1. Zn4SeS3 (P-43m), Be on Zn's site, an ordered alloy: HSE06 hybrid DFT nearest-neighbour Be–S distance, charge state 0 2.16 Å, Be dopant offset from the lattice site at q = 0 0.00 Å